Simulation summary

4H-SiC, Li_C, 4H polytype, Li displaced from the quasi-cubic C site into a vacancy-interstitial-like configuration, q = +3 by HSE06 (remark: from a small supercell, whose images affect the defect strongly) → on-site force constant of Li along the softest direction 7.5 eV/Å², on-site IFC of Li (intermediate axis) 12.5 eV/Å², on-site spring constant k_max of lithium in the direction of greatest stiffness 12.8 eV/Å²